Calculations on tetragonal Pt4CuGaGe (P4/mmm, #123) with a learned potential, harmonic, on a structure that the potential relaxed and DFT didn't yield a lowest optical phonon at Γ (negative if imaginary) by a learned potential of 71 cm⁻¹, a highest phonon at Γ without the LO shift by a learned potential of 256 cm⁻¹, a lowest phonon among the waves that double the cell (negative if imaginary) by a learned potential of 39 cm⁻¹, a most imaginary phonon (negative, or 0 if there is none) by a learned potential of 0 cm⁻¹, a top of the phonon spectrum by a learned potential of 269 cm⁻¹ and a mean phonon frequency by a learned potential of 145 cm⁻¹.

With r2SCAN, of the electrons alone, at long wavelengths, we obtain for Na2CuP (Cmcm) a refractive index of 2.965 and a birefringence of 1.118.

Calculations on tetragonal NaSrCoH4 (I-4m2, #119) with r2SCAN meta-GGA yield an energy of formation of -0.30 eV/atom.

With r2SCAN+rVV10, we obtain for orthorhombic SbTeBr (Pnma, #62) a density of 5.56 g/cm³, an energy above competing phases of 10 meV/atom and a cohesive energy of 2.64 eV/atom.